Relaxed structures from a DFT study of Ga on Si's site near the interface of pseudomorphic Si0.75Ge0.25 on Si(001)

They can include metastable forms and reference structures, such as a clean host or a free molecule. Learned potentials proposed many of the starting structures, and made any amorphous part.

A periodic cell (GaGe30Si209, charge -1), relaxed in r2SCAN:
240
Lattice="12.174 0 0 0 12.174 0 0 0 32.9198" pbc="T T T"
Si 7.913 0.602 0.692
Si 11.562 1.857 0.697
Si 3.036 3.035 0.715
Si 6.679 4.29 0.694
Ge 10.342 5.479 0.718
Si 1.828 6.688 0.713
Si 5.468 7.928 0.71
Ge 9.12 9.139 0.717
Ge 0.627 10.312 0.695
Si 4.268 11.568 0.718
Ge 0.012 0.029 2.092
Si 3.658 1.218 2.085
Ge 7.308 2.446 2.087
Si 10.967 3.637 2.109
Si 2.406 4.854 2.066
Si 6.104 6.111 2.059
Si 9.749 7.313 2.123
Si 1.229 8.483 2.111
Si 4.856 9.741 2.091
Si 8.472 10.982 2.092
Ge 4.247 5.5 3.443
Si 7.909 6.714 3.441
Si 1.862 0.613 3.472
Si 5.468 1.801 3.465
Si 9.161 3.034 3.481
Si 0.601 4.279 3.464
Si 11.579 7.899 3.479
Si 3.038 9.139 3.47
Si 6.67 10.357 3.465
Ge 10.306 11.572 3.501
Si 6.087 0.007 4.843
Si 3.611 7.323 4.845
Si 7.294 8.521 4.795
Si 10.972 9.713 4.833
Si 2.464 10.977 4.829
Si 9.719 1.248 4.897
Ge 1.208 2.438 4.872
Ge 4.868 3.63 4.88
Ge 8.531 4.883 4.857
Si 0.003 6.082 4.86
Si 7.887 0.644 6.227
Si 1.821 6.687 6.229
Ge 5.479 7.89 6.209
Ge 9.134 9.084 6.207
Ge 0.618 10.37 6.228
Si 4.26 11.618 6.205
Si 11.534 1.829 6.273
Si 3.028 3.054 6.287
Si 6.705 4.257 6.266
Si 10.381 5.469 6.255
Si 12.172 0.031 7.646
Si 3.653 1.228 7.621
Si 7.302 2.443 7.623
Si 10.958 3.654 7.64
Si 2.428 4.882 7.627
Si 6.08 6.059 7.627
Si 9.722 7.253 7.623
Si 1.208 8.502 7.589
Ge 4.88 9.789 7.605
Ge 8.536 10.978 7.617
Si 1.832 0.632 8.993
Si 5.473 1.858 8.981
Si 9.126 3.034 8.997
Si 0.612 4.27 9.004
Si 4.261 5.452 8.99
Si 7.903 6.653 8.979
Ge 11.554 7.918 9.007
Ge 3.005 9.147 9.006
Si 6.709 10.358 9.005
Si 10.373 11.576 9.025
Ge 6.11 0.031 10.377
Si 9.729 1.213 10.367
Si 1.251 2.456 10.361
Si 4.868 3.652 10.379
Si 8.49 4.847 10.355
Si 0.025 6.079 10.39
Ge 3.658 7.272 10.413
Ge 7.314 8.507 10.381
Si 10.952 9.764 10.415
Si 2.376 10.989 10.379
Ge 11.587 1.794 11.743
Ge 10.32 5.511 11.741
Si 7.944 0.632 11.784
Si 3.047 3.062 11.754
Si 6.692 4.257 11.75
Si 1.808 6.676 11.798
Si 5.498 7.878 11.799
Si 9.136 9.161 11.784
Si 0.606 10.342 11.774
Ge 4.22 11.579 11.768
Si 3.612 1.251 13.142
Si 7.32 2.456 13.13
Si 1.237 8.525 13.133
Si 8.52 10.977 13.148
Ge 10.954 3.653 13.172
Si 2.447 4.865 13.151
Si 6.102 6.061 13.153
Si 9.703 7.341 13.15
Ge 4.873 9.712 13.191
Si 0.008 12.137 13.165
Si 1.835 0.579 14.51
Ge 5.476 1.828 14.528
Si 9.092 3.075 14.54
Si 0.64 4.253 14.517
Si 4.274 5.476 14.519
Si 7.906 6.705 14.53
Ge 11.556 7.947 14.525
Si 10.341 11.559 14.51
Si 3.016 9.103 14.563
Si 6.73 10.357 14.554
Ge 9.72 1.224 15.911
Ge 1.229 2.417 15.916
Si 4.87 3.678 15.921
Si 8.514 4.893 15.912
Ge 0.033 6.062 15.928
Si 3.655 7.275 15.903
Si 7.314 8.524 15.913
Si 10.948 9.792 15.919
Si 2.419 10.952 15.896
Si 6.081 12.149 15.928
Si 7.882 0.595 17.304
Si 11.553 1.845 17.319
Si 3.079 3.036 17.303
Si 6.695 4.275 17.279
Si 10.327 5.485 17.294
Si 1.87 6.689 17.3
Si 5.476 7.917 17.266
Si 9.137 9.133 17.279
Si 0.601 10.378 17.261
Si 4.25 11.537 17.273
Si 0.003 0.009 18.634
Si 3.665 1.196 18.641
Si 7.297 2.441 18.643
Si 2.441 4.858 18.641
Si 6.071 6.093 18.643
Ga 1.22 8.537 18.644
Si 10.943 3.671 18.658
Si 9.729 7.311 18.661
Si 4.877 9.731 18.656
Si 8.53 10.952 18.653
Si 1.831 0.603 20.003
Si 5.479 1.824 20.01
Si 9.123 3.041 20.012
Si 0.608 4.271 20.008
Si 4.252 5.483 20.011
Si 7.896 6.697 20
Si 11.55 7.907 20.014
Si 3.063 9.14 20.02
Si 6.705 10.345 20.003
Si 10.362 11.557 20.005
Si 9.74 1.209 21.364
Si 1.217 2.435 21.358
Si 4.868 3.655 21.367
Si 8.515 4.873 21.367
Si 12.157 6.093 21.371
Si 3.662 7.32 21.373
Si 7.301 8.521 21.374
Si 10.945 9.723 21.372
Si 2.457 10.957 21.373
Si 6.091 12.171 21.369
Si 7.915 0.605 22.73
Si 11.567 1.824 22.724
Si 3.04 3.048 22.726
Si 6.694 4.26 22.731
Si 10.346 5.468 22.733
Si 1.824 6.701 22.718
Si 5.481 7.906 22.739
Si 9.124 9.137 22.738
Si 0.611 10.346 22.715
Si 4.263 11.581 22.739
Si 3.655 1.229 24.096
Si 7.305 2.433 24.09
Si 10.952 3.644 24.093
Si 2.431 4.877 24.083
Si 6.093 6.085 24.098
Si 9.738 7.302 24.088
Si 1.216 8.524 24.084
Si 4.87 9.743 24.088
Si 8.514 10.957 24.101
Si 0.001 12.169 24.082
Si 1.823 0.613 25.447
Si 0.608 4.263 25.447
Si 4.258 5.479 25.448
Si 11.565 7.914 25.447
Si 3.041 9.135 25.445
Si 5.479 1.833 25.455
Si 9.129 3.037 25.455
Si 7.919 6.692 25.456
Si 6.688 10.35 25.457
Si 10.349 11.566 25.451
Si 6.08 0.003 26.816
Si 9.738 1.214 26.818
Si 1.216 2.438 26.811
Si 4.87 3.657 26.813
Si 8.522 4.864 26.816
Si 12.172 6.088 26.81
Si 3.65 7.308 26.805
Si 7.305 8.521 26.811
Si 10.956 9.739 26.81
Si 2.433 10.961 26.807
Si 7.907 0.608 28.175
Si 11.566 1.831 28.175
Si 3.044 3.047 28.172
Si 6.693 4.261 28.176
Si 10.347 5.475 28.173
Si 1.826 6.7 28.168
Si 5.477 7.911 28.166
Si 9.13 9.134 28.173
Si 0.609 10.351 28.168
Si 4.254 11.57 28.175
Si 0.004 0.003 29.531
Si 3.649 1.223 29.538
Si 7.298 2.433 29.537
Si 10.957 3.654 29.542
Si 2.436 4.875 29.53
Si 6.078 6.087 29.532
Si 9.733 7.302 29.528
Si 1.22 8.526 29.53
Si 4.87 9.737 29.525
Si 8.519 10.959 29.537
Si 1.825 0.612 30.898
Si 5.472 1.829 30.905
Si 9.123 3.042 30.896
Si 0.616 4.267 30.895
Si 4.255 5.482 30.901
Si 7.902 6.7 30.888
Si 11.563 7.91 30.881
Si 3.052 9.127 30.891
Si 6.689 10.351 30.892
Si 10.35 11.575 30.889
Si 8.494 4.869 32.242
Si 0.018 6.1 32.249
Si 7.274 8.518 32.247
Si 10.952 9.738 32.225
Si 2.471 10.962 32.244
Si 9.741 1.22 32.263
Si 1.218 2.44 32.26
Si 4.855 3.656 32.267
Si 3.648 7.306 32.27
Si 6.085 12.173 32.262

A periodic cell (GaGe30Si209, net moment 1 μB), relaxed in r2SCAN:
240
Lattice="12.174 0 0 0 12.174 0 0 0 32.9198" pbc="T T T"
Si 7.914 0.601 0.692
Si 11.562 1.856 0.697
Si 3.037 3.034 0.715
Si 6.679 4.289 0.694
Ge 10.342 5.478 0.718
Si 1.828 6.687 0.712
Si 5.468 7.927 0.71
Ge 9.12 9.137 0.717
Ge 0.627 10.311 0.695
Si 4.268 11.567 0.719
Ge 0.011 0.029 2.091
Si 3.658 1.218 2.084
Ge 7.308 2.447 2.087
Si 10.967 3.637 2.109
Si 2.406 4.854 2.065
Si 6.104 6.112 2.06
Si 9.749 7.313 2.122
Si 1.229 8.484 2.111
Si 4.856 9.742 2.091
Si 8.472 10.982 2.091
Ge 4.248 5.501 3.443
Si 7.911 6.715 3.441
Si 1.863 0.614 3.471
Si 5.469 1.802 3.465
Si 9.162 3.034 3.48
Si 0.602 4.28 3.463
Si 11.58 7.899 3.479
Si 3.039 9.14 3.469
Si 6.67 10.358 3.464
Ge 10.307 11.572 3.499
Si 6.087 0.008 4.843
Si 3.611 7.325 4.844
Si 7.295 8.523 4.795
Si 10.972 9.715 4.832
Si 2.464 10.979 4.828
Si 9.72 1.249 4.896
Ge 1.209 2.44 4.87
Ge 4.868 3.632 4.879
Ge 8.531 4.884 4.856
Si 0.004 6.084 4.859
Si 7.888 0.646 6.226
Si 1.823 6.69 6.229
Ge 5.48 7.891 6.207
Ge 9.136 9.087 6.206
Ge 0.619 10.373 6.226
Si 4.261 11.62 6.204
Si 11.536 1.831 6.271
Si 3.03 3.056 6.285
Si 6.707 4.259 6.264
Si 10.382 5.471 6.253
Si 12.172 0.034 7.645
Si 3.654 1.232 7.621
Si 7.303 2.447 7.622
Si 10.959 3.658 7.639
Si 2.428 4.885 7.626
Si 6.08 6.062 7.626
Si 9.722 7.257 7.622
Si 1.208 8.507 7.588
Ge 4.88 9.792 7.603
Ge 8.537 10.983 7.617
Si 1.834 0.635 8.992
Si 5.475 1.861 8.979
Si 9.129 3.037 8.996
Si 0.614 4.273 9.002
Si 4.264 5.455 8.988
Si 7.906 6.656 8.977
Ge 11.556 7.921 9.006
Ge 3.007 9.15 9.004
Si 6.711 10.361 9.003
Si 10.376 11.58 9.025
Ge 6.11 0.036 10.375
Si 9.729 1.22 10.369
Si 1.252 2.461 10.361
Si 4.869 3.657 10.379
Si 8.491 4.851 10.355
Si 0.026 6.083 10.388
Ge 3.659 7.277 10.412
Ge 7.314 8.511 10.379
Si 10.951 9.768 10.414
Si 2.376 10.994 10.379
Ge 11.591 1.8 11.743
Si 6.695 4.261 11.749
Ge 10.324 5.515 11.739
Si 7.945 0.635 11.782
Si 3.049 3.066 11.753
Si 1.81 6.681 11.796
Si 5.5 7.88 11.796
Si 9.137 9.165 11.782
Si 0.607 10.347 11.772
Ge 4.223 11.583 11.766
Si 3.613 1.258 13.142
Si 7.321 2.461 13.129
Si 9.702 7.346 13.148
Si 1.237 8.532 13.132
Si 8.518 10.982 13.147
Ge 10.954 3.664 13.177
Si 2.449 4.872 13.152
Si 6.104 6.067 13.153
Ge 4.873 9.717 13.189
Si 0.007 12.144 13.166
Si 1.836 0.584 14.508
Ge 5.479 1.83 14.526
Si 9.094 3.078 14.54
Si 0.648 4.259 14.52
Si 4.279 5.478 14.518
Si 7.91 6.708 14.53
Ge 11.559 7.951 14.522
Si 10.341 11.562 14.507
Si 3.018 9.108 14.561
Si 6.731 10.359 14.551
Ge 9.718 1.228 15.911
Ge 1.228 2.423 15.921
Si 4.872 3.683 15.922
Si 8.515 4.897 15.913
Ge 0.028 6.076 15.935
Si 3.659 7.282 15.902
Si 7.314 8.528 15.911
Si 10.942 9.797 15.919
Si 2.419 10.959 15.896
Si 6.08 12.153 15.927
Si 7.882 0.595 17.303
Si 11.553 1.843 17.318
Si 3.083 3.036 17.303
Si 6.698 4.275 17.28
Si 10.328 5.484 17.299
Si 1.885 6.682 17.298
Si 5.482 7.917 17.266
Si 9.138 9.133 17.28
Si 0.602 10.376 17.257
Si 4.251 11.54 17.272
Si -0.001 0.009 18.637
Si 3.665 1.198 18.643
Si 7.296 2.442 18.645
Si 2.441 4.858 18.649
Si 6.071 6.094 18.645
Ga 1.208 8.54 18.644
Si 10.942 3.67 18.661
Si 9.724 7.313 18.663
Si 4.877 9.733 18.653
Si 8.526 10.954 18.653
Si 1.831 0.6 20.001
Si 5.481 1.821 20.011
Si 9.123 3.038 20.013
Si 0.608 4.267 20.01
Si 4.257 5.478 20.015
Si 7.897 6.694 20.003
Si 11.55 7.903 20.017
Si 3.072 9.129 20.018
Si 6.706 10.342 20.005
Si 10.361 11.554 20.006
Si 9.737 1.208 21.366
Si 1.215 2.432 21.36
Si 4.869 3.651 21.37
Si 8.514 4.87 21.37
Si 12.155 6.09 21.375
Si 3.66 7.313 21.377
Si 7.298 8.518 21.375
Si 10.94 9.723 21.374
Si 2.446 10.951 21.367
Si 6.088 12.168 21.369
Si 7.914 0.6 22.731
Si 11.566 1.819 22.725
Si 3.04 3.043 22.726
Si 6.695 4.256 22.733
Si 10.345 5.463 22.736
Si 1.823 6.696 22.722
Si 5.483 7.902 22.742
Si 9.123 9.132 22.74
Si 0.609 10.34 22.717
Si 4.261 11.57 22.734
Si 3.65 1.222 24.092
Si 7.303 2.428 24.091
Si 10.95 3.641 24.095
Si 2.43 4.872 24.085
Si 6.091 6.081 24.1
Si 9.736 7.298 24.09
Si 1.214 8.52 24.086
Si 4.865 9.738 24.089
Si 8.511 10.953 24.101
Si 12.171 12.166 24.083
Si 1.822 0.607 25.447
Si 0.607 4.258 25.448
Si 4.258 5.475 25.449
Si 11.564 7.91 25.449
Si 3.04 9.13 25.448
Si 5.477 1.825 25.452
Si 9.128 3.032 25.456
Si 7.918 6.688 25.458
Si 6.687 10.346 25.458
Si 10.347 11.561 25.451
Si 6.077 -0.001 26.816
Si 9.736 1.211 26.818
Si 1.215 2.435 26.811
Si 4.867 3.651 26.811
Si 8.52 4.861 26.816
Si 12.171 6.085 26.811
Si 3.648 7.304 26.806
Si 7.303 8.517 26.812
Si 10.954 9.736 26.811
Si 2.431 10.957 26.808
Si 7.907 0.604 28.175
Si 11.566 1.827 28.175
Si 3.043 3.043 28.172
Si 6.691 4.256 28.175
Si 10.347 5.471 28.174
Si 1.826 6.696 28.169
Si 5.476 7.908 28.167
Si 9.129 9.13 28.173
Si 0.609 10.347 28.17
Si 4.253 11.566 28.176
Si 0.003 0 29.531
Si 3.648 1.221 29.538
Si 7.296 2.43 29.537
Si 10.955 3.652 29.542
Si 2.434 4.872 29.53
Si 6.077 6.083 29.531
Si 9.732 7.3 29.529
Si 1.219 8.524 29.531
Si 4.869 9.734 29.526
Si 8.518 10.957 29.536
Si 1.825 0.61 30.899
Si 5.472 1.827 30.906
Si 9.123 3.04 30.896
Si 0.615 4.264 30.895
Si 4.255 5.479 30.901
Si 7.902 6.697 30.887
Si 11.563 7.908 30.881
Si 3.051 9.125 30.892
Si 6.689 10.349 30.892
Si 10.35 11.573 30.889
Si 8.493 4.868 32.242
Si 0.017 6.098 32.249
Si 7.273 8.516 32.246
Si 10.951 9.737 32.225
Si 2.47 10.961 32.244
Si 9.741 1.219 32.263
Si 1.218 2.439 32.259
Si 4.855 3.655 32.267
Si 3.648 7.305 32.269
Si 6.084 12.172 32.262

A periodic cell (GaGe30Si209, charge +1), relaxed in r2SCAN:
240
Lattice="12.174 0 0 0 12.174 0 0 0 32.9198" pbc="T T T"
Si 7.914 0.599 0.691
Si 11.563 1.854 0.696
Si 3.038 3.032 0.715
Si 6.68 4.286 0.693
Ge 10.343 5.475 0.716
Si 1.829 6.684 0.711
Si 5.468 7.925 0.709
Ge 9.12 9.134 0.715
Ge 0.628 10.309 0.694
Si 4.268 11.564 0.718
Ge 0.011 0.027 2.09
Si 3.657 1.217 2.083
Ge 7.308 2.446 2.086
Si 10.966 3.636 2.108
Si 2.405 4.853 2.064
Si 6.104 6.111 2.059
Si 9.749 7.312 2.121
Si 1.228 8.482 2.109
Si 4.855 9.74 2.09
Si 8.471 10.98 2.089
Ge 4.25 5.5 3.442
Si 7.912 6.713 3.441
Si 1.864 0.612 3.469
Si 5.47 1.8 3.464
Si 9.163 3.032 3.479
Si 0.604 4.279 3.462
Si 11.581 7.897 3.477
Si 3.04 9.138 3.468
Si 6.671 10.356 3.463
Ge 10.307 11.57 3.497
Si 6.087 0.008 4.843
Si 3.61 7.325 4.844
Si 7.295 8.524 4.795
Si 10.972 9.715 4.831
Si 2.464 10.978 4.827
Si 9.72 1.249 4.894
Ge 1.208 2.439 4.869
Ge 4.868 3.632 4.878
Ge 8.531 4.884 4.855
Si 0.004 6.084 4.859
Si 7.89 0.645 6.225
Si 1.825 6.69 6.228
Ge 5.482 7.89 6.206
Ge 9.138 9.087 6.206
Ge 0.621 10.372 6.225
Si 4.262 11.619 6.203
Si 11.537 1.83 6.27
Si 3.031 3.055 6.283
Si 6.709 4.258 6.263
Si 10.384 5.471 6.252
Si 12.172 0.035 7.644
Si 3.654 1.233 7.62
Si 7.304 2.448 7.622
Si 10.96 3.658 7.638
Si 2.428 4.886 7.625
Si 6.08 6.063 7.625
Si 9.722 7.258 7.62
Si 1.208 8.508 7.588
Ge 4.88 9.793 7.602
Ge 8.538 10.985 7.618
Si 1.836 0.634 8.99
Si 5.477 1.861 8.978
Si 9.132 3.037 8.995
Si 0.616 4.273 9.001
Si 4.266 5.454 8.987
Si 7.908 6.655 8.976
Ge 11.558 7.921 9.005
Ge 3.01 9.15 9.004
Si 6.713 10.359 9.001
Si 10.38 11.581 9.025
Ge 6.11 0.037 10.374
Si 9.73 1.223 10.37
Si 1.252 2.463 10.36
Si 4.87 3.658 10.38
Si 8.492 4.853 10.354
Si 0.027 6.085 10.387
Ge 3.659 7.278 10.411
Ge 7.314 8.512 10.379
Si 10.951 9.77 10.414
Si 2.376 10.996 10.379
Ge 11.595 1.801 11.744
Si 6.698 4.26 11.748
Ge 10.328 5.515 11.739
Si 7.947 0.634 11.78
Si 3.052 3.065 11.752
Si 1.813 6.681 11.794
Si 5.504 7.879 11.795
Si 9.14 9.164 11.781
Si 0.609 10.347 11.771
Ge 4.226 11.581 11.764
Si 3.614 1.259 13.143
Si 7.321 2.462 13.128
Si 9.702 7.347 13.148
Si 1.238 8.533 13.132
Si 8.517 10.982 13.146
Ge 10.955 3.668 13.18
Si 2.451 4.875 13.153
Si 6.106 6.068 13.153
Ge 4.873 9.717 13.188
Si 0.007 12.146 13.167
Si 1.84 0.583 14.506
Ge 5.482 1.827 14.525
Si 9.097 3.075 14.54
Si 0.654 4.258 14.523
Si 4.283 5.475 14.517
Si 7.915 6.706 14.53
Ge 11.562 7.95 14.521
Si 10.342 11.56 14.507
Si 3.022 9.106 14.56
Si 6.733 10.356 14.55
Ge 9.717 1.227 15.912
Ge 1.229 2.424 15.923
Si 4.873 3.682 15.923
Si 8.516 4.897 15.914
Ge 0.026 6.08 15.94
Si 3.662 7.284 15.902
Si 7.316 8.527 15.91
Si 10.941 9.796 15.919
Si 2.421 10.96 15.896
Si 6.08 12.152 15.927
Si 7.884 0.591 17.302
Si 11.555 1.838 17.317
Si 3.088 3.032 17.302
Si 6.703 4.271 17.28
Si 10.331 5.479 17.302
Si 1.895 6.674 17.299
Si 5.489 7.912 17.266
Si 9.142 9.129 17.281
Si 0.606 10.372 17.254
Si 4.254 11.536 17.271
Si 12.171 0.005 18.637
Si 3.666 1.195 18.645
Si 7.296 2.439 18.646
Si 6.072 6.09 18.645
Ga 1.201 8.539 18.643
Si 10.942 3.666 18.663
Si 2.442 4.854 18.653
Si 9.723 7.31 18.665
Si 4.878 9.73 18.651
Si 8.525 10.95 18.654
Si 1.833 0.594 20
Si 5.483 1.815 20.011
Si 9.124 3.032 20.014
Si 0.609 4.26 20.011
Si 4.263 5.47 20.017
Si 7.899 6.687 20.005
Si 11.553 7.894 20.019
Si 3.079 9.117 20.015
Si 6.709 10.336 20.007
Si 10.362 11.548 20.006
Si 9.736 1.203 21.367
Si 1.215 2.427 21.361
Si 4.87 3.645 21.373
Si 8.514 4.865 21.372
Si 12.154 6.084 21.378
Si 3.659 7.306 21.378
Si 7.296 8.513 21.376
Si 10.938 9.718 21.374
Si 2.44 10.943 21.362
Si 6.087 12.163 21.369
Si 7.915 0.593 22.732
Si 11.566 1.812 22.725
Si 3.041 3.036 22.726
Si 6.697 4.249 22.735
Si 10.347 5.456 22.738
Si 1.825 6.688 22.723
Si 5.485 7.896 22.744
Si 9.124 9.124 22.741
Si 0.609 10.332 22.717
Si 4.262 11.559 22.73
Si 3.646 1.213 24.089
Si 7.303 2.422 24.091
Si 10.949 3.635 24.096
Si 2.43 4.866 24.087
Si 6.09 6.074 24.101
Si 9.735 7.292 24.091
Si 1.212 8.514 24.087
Si 4.863 9.732 24.09
Si 8.509 10.947 24.101
Si 12.17 12.16 24.083
Si 1.822 0.6 25.447
Si 0.608 4.252 25.448
Si 4.259 5.468 25.45
Si 11.565 7.903 25.45
Si 3.04 9.123 25.448
Si 5.477 1.816 25.45
Si 9.129 3.025 25.457
Si 7.919 6.682 25.458
Si 6.688 10.339 25.458
Si 10.348 11.554 25.451
Si 9.735 1.205 26.818
Si 1.213 2.429 26.81
Si 4.865 3.644 26.81
Si 8.519 4.855 26.816
Si 12.17 6.079 26.811
Si 3.647 7.298 26.807
Si 7.301 8.512 26.812
Si 10.953 9.73 26.811
Si 2.429 10.951 26.808
Si 6.076 12.167 26.815
Si 7.907 0.599 28.174
Si 11.566 1.821 28.175
Si 3.043 3.037 28.171
Si 6.691 4.25 28.173
Si 10.347 5.466 28.174
Si 1.826 6.691 28.169
Si 5.476 7.903 28.167
Si 9.129 9.125 28.173
Si 0.609 10.342 28.17
Si 4.253 11.56 28.176
Si 3.647 1.216 29.537
Si 7.295 2.426 29.536
Si 10.954 3.647 29.541
Si 2.433 4.867 29.529
Si 6.075 6.078 29.53
Si 9.731 7.295 29.528
Si 1.218 8.519 29.53
Si 4.868 9.73 29.525
Si 8.516 10.953 29.536
Si 0.001 12.17 29.531
Si 1.826 0.606 30.898
Si 5.472 1.823 30.905
Si 9.124 3.035 30.895
Si 0.616 4.26 30.894
Si 4.255 5.475 30.9
Si 7.902 6.692 30.886
Si 11.563 7.904 30.881
Si 3.052 9.121 30.892
Si 6.689 10.345 30.892
Si 10.35 11.569 30.889
Si 8.492 4.865 32.241
Si 0.016 6.095 32.248
Si 7.272 8.513 32.245
Si 10.95 9.734 32.224
Si 2.47 10.958 32.243
Si 9.739 1.216 32.262
Si 1.217 2.436 32.259
Si 4.854 3.652 32.267
Si 3.647 7.302 32.268
Si 6.083 12.169 32.262
